* product complex of the gas-phase ligand exchange MoO2(acac)2 + BH3 → MoH(O)2(acac) + BH2OC(CH3)(CHC(CH3)(O)), singlet; acac: acetylacetonate: PW6B95-D3(BJ)//ωB97X-D3(BJ) (remark: not checked against measurements) 298 K enthalpy referenced to the isolated reactants -113.3 kJ/mol
* Hf2Si2O5N2 in the amorphous state, reaction Si-O + HBr → Si-Br + H-O of one molecule with one Si-O bond, at one 1.61 Å bond picked for a low transition state, with the attacked Si bonded to 3 O and 1 N, and the leaving O to 2 Si at an angle of 176° to the bond, before the molecule comes: r2SCAN+rVV10 (remark: a learned potential made the glass) q_Bader(attacked Si) 3.22 e, AIM charge on the departing oxygen atom -1.64 e
* interstitial H near the interface of pseudomorphic Si on Si0.75Ge0.25(001), 4.1 Å into the Si from interface 1, bonded to 2 Si at charge +1, bonded to 1 Si at charge -1: TASK (remark: one site in one model; shallow levels aren't counted) equilibrium charge state with EF = E_VBM of Si0.75Ge0.25 1 e, lowest-energy charge state with the Fermi level at the Si0.75Ge0.25 CBM -1 e
* pristine Cu2O (111) facet, O atom (bonded to H and C, and to Cu of the surface; donating an H bond to O) of intact adsorbed EtOH, surface coverage 0.81 nm⁻²: HSE06 ΔSCF on r2SCAN+rVV10 geometries (remark: its lab check passed, but had no case like this; another termination may be more stable; the surface is metastable, as it has a lower form; includes a rearrangement of the slab) O 1s core ionization energy (relative to the vacuum level of the surface with no adsorbate, calibrated using one experimental peak) 538.72 eV, XPS chemical shift of O 1s from the substrate component 3.05 eV
* gas-phase dissociative electron attachment e⁻ + WCl5(NHtBu) → WCl5 + NHtBu⁻: PBE0-D3(BJ)//ωB97X-D3(BJ) (remark: not checked against measurements) 0 K thermochemical limit for the reaction 1.55 eV
* H loss from adsorbed Co(CH2CHCH2)(CO)3 to give Co(CH2CHCH)(CO)3* and H* on Co/Si-terminated CoSi(100) with 20.5 atoms/nm² of predeposited Co, lateral cell area: 1.56 nm²: optB88-vdW//rev-vdW-DF2 (remark: the same calculation in rev-vdW-DF2 missed its lab check on clean surfaces' barriers; an adsorbed state may be short-lived; it may split as it lands; DFT didn't follow the whole path) activation energy from the adsorbed reactant 0.94 eV
* abstraction reaction Si(OCH3)4 + OH → Si(OCH2)(OCH3)3 + H2O in the gas phase: transition-state theory with Eckart tunneling on PBE0-D3(BJ)//ωB97X-D3(BJ) (remark: overstated, as the saddle lies below the reactants) log₁₀[k∞(100 °C)/(cm³ molec⁻¹ s⁻¹)] -9.5, log₁₀[k∞(200 °C)/(cm³ molec⁻¹ s⁻¹)] -10.0, log₁₀[k∞(300 °C)/(cm³ molec⁻¹ s⁻¹)] -10.4, log₁₀[k∞(400 °C)/(cm³ molec⁻¹ s⁻¹)] -10.7
* wurtzite GaN, complex of a substitutional Zn impurity at the Ga site and a N vacancy (Zn_Ga–V_N), charge +1, spin 1/2, about Cs symmetry, nucleus: Ga with 4 N at 1.93 to 1.98 Å, 3.08 Å from the atom with the most spin, mean of 2 alike: r2SCAN on HSE06 geometries (remark: this charge is never the stable one; rough, as it's sensitive to the k-mesh; the isotropic part lacks core polarization; in a test radical the isotropic part was over 25% off the all-electron value) gallium-69 contact hyperfine constant 33.0 MHz, ⁶⁹Ga anisotropic hyperfine parameter b (A∥ = a + 2b) 2.01 MHz
* reaction NiCp(NO)* → Ni(NO)* + (Cp)* on Al/Ni-terminated NiAl(110) precovered with 10.7 H per nm², lateral cell area: 0.94 nm²: harmonic transition-state theory on RPBE//rev-vdW-DF2 (remark: the layer rearranges into a higher form than its reference, and a lower one may exist; the barrier may be too high, as the path starts above the reactants' lowest state; the saddle has no imaginary mode on a rigid slab; may be too fast, as any rise to the separated fragments isn't counted) log10 of the forward rate constant in s⁻¹ at 200 °C -23.5, log10 of the forward rate constant in s⁻¹ at 300 °C -17.1, log10 of the forward rate constant in s⁻¹ at 400 °C -12.6
* HfZrO4 in Pc, vacancy of O next to interstitial H, on the O site with 1 Hf + 2 Zr neighbours at a mean 2.11 Å, net spin 1 μB at charge -2 and 0 μB at charge -3: r2SCAN (remark: one charge would lose its carrier to a band; the host also self-traps holes; such values missed their lab check) free-to-bound emission linewidth at 0 K (hole capture in charge state -3) 0.44 eV
* adsorbate-free MgO(100), ordered monolayer of the alcohol C12H26O (R-OH → RO* + H*, R = dodecyl, H* on a surface anion): r2SCAN+rVV10 on rev-vdW-DF2 geometries (remark: not checked against measurements; a small difference, which magnifies errors; at one density or more, protons moved, so the layer isn't quite the equation's product) reaction energy ΔEr per molecule inserted into the monolayer (from 3.25 to 3.79 molecules/nm², negative if downhill) -1.6 eV, reaction energy ΔEr per molecule inserted into the monolayer (from 3.79 to 4.55 molecules/nm², negative if downhill) -2.6 eV
* single silver adatom on copper (111) subjected to 3% in-plane biaxial compression: r2SCAN+rVV10 (remark: not checked against measurements) minimum activation energy for surface diffusion by hopping 0.029 eV
* polar Pca2₁ phase of Hf0.5Zr0.5O2 with 12.5 cat.% Ce, (111) film, +2% biaxial strain, Hf14Zr14Ce4O64 SQS cell, homogeneous polarization switching via the tetragonal phase: r2SCAN+rVV10 V‡ per cation site 35.03 Å³, calculated VBM–CBM gap (at the transition state) 2.5 eV
* amorphous Ga-Zn oxide (Ga:Zn = 5:1), O atom (bonded to 3 Ga; 2.53 Å from the defect) at interstitial H (charge -1; as a hydroxyl; nearest metals Ga at 2.3 Å, Ga at 2.4 Å, Ga at 2.6 Å, Ga at 2.7 Å and Zn at 3.1 Å): r2SCAN (remark: such values missed their lab check; a learned potential made the glass; metals trap two of the electrons) C_Q(¹⁷O) 5.57 MHz, asymmetry ηQ of the quadrupole coupling tensor 0.22
* the reaction ScCp2Cl* + Si* → ScCp2* + SiCl* on Sc/Si-terminated ScSi(010) (axes c < a < b): RPBE//rev-vdW-DF2 (remark: this method puts whole depositions too far uphill; a bond is so stretched that an adsorbate may be little more than its pieces) energy of reaction with all species adsorbed separately 1.14 eV
* HfO2 (amorphous, bare surface), C atom (in CH3O; bonded to 3 H and O) of reacted MeOH (split into CH3O (on Hf) and H (on O)), surface coverage 0.84 nm⁻²: PBEsol ΔSCF on r2SCAN+rVV10 geometries (remark: its lab check passed, but had no case like this; one small patch, and a learned potential made the glass; other products may be lower) C 1s core ionization energy (relative to the vacuum level of the surface with no adsorbate, calibrated using one experimental peak) 291.04 eV